[HSE06] Ru-Pt-Cu-Al compound RuPt4Cu2Al in P4/mmm, no. 123, neutral Cu vacancy (next to 8 Pt and 4 Ru), 32-atom cell, from the pure elements (remark: doubtful: it includes the strain energy of another functional's geometry): E_f = 1.67 eV
[BEEF-vdW] hafnium zirconium cobalt silicide (HfZrCoSi2) in C2/m, no. 12, (010) facet, 5.8 Å film (remark: doubtful: it includes the strain energy of another functional's geometry): surface energy γ = 2.58 J/m^2
[r2SCAN] ScZrBi, (001) film, about 8 Å thick (on the ordered crystal's own axes), with Li for the outermost Sc: theoretical E_gap = 0.00 eV
[LDA] Bi2Te3-type diindium tritelluride in R-3m, no. 166, Sb replacing Te (6-fold site), 1 in 21 (remark: doubtful: it includes the strain energy of another functional's geometry): substitution energy E_sub = 0.68 eV
[PET-OMAD-S (machine-learned potential)] potassium mercury aluminum sulfide (KHg2AlS4) in I222, no. 23, (100) facet, 12.8 Å film: surface energy γ = 0.46 J/m^2
[HSE06] strontium molybdenum oxide (Sr2MoO5) in C2/m, no. 12, Cr replacing Mo, 1 in 4: theoretical largest Eg near the Fermi energy = 2.661 eV, theoretical E_LUMO − E_HOMO = 2.661 eV
[SG4] Ga4In3P3As4 in Cm, no. 8, Se replacing P (site 2 of 3), 1 in 9 (remark: doubtful): substitution energy E_sub = -0.04 eV
[r2SCAN+SOC] Si6Ge5Sn in P-4m2, no. 115, As replacing Ge (site 3 of 3), 1 in 20 (remark: doubtful: it includes the strain energy of another functional's geometry): substitution energy E_sub = 0.40 eV
[r2SCAN+D3(BJ)] (10-10) InTeS2 surface in R-3m, no. 166, 10.9 Å film: surface energy γ = 0.48 J/m^2
[LDA+U] Ba2SrV2O8 in R-3m, neutral V vacancy, 26-atom cell (remark: doubtful: the cell's symmetry or starting geometry may have kept it from a lower structure): total magnetic moment per cell = 1 μB, maximum local spin moment = 0.307 μB
[PBEsol] indium tin telluride (InSn2Te3) in P-3m1, no. 164, (11-20) facet, 8.8 Å film: work function Φ = 4.42 eV
[PBEsol] sodium platinum selenide (Na2PtSe2) in Cmc21, no. 36, (100) facet, 7.4 Å film: theoretical E_gap = 0.75 eV